When Rh (001)/LaInO3 (100) (orthorhombic perovskite type) is calculated with r²SCAN+rVV10 with HSE06 band edges, the Schottky barrier height for electrons is 1.75 eV.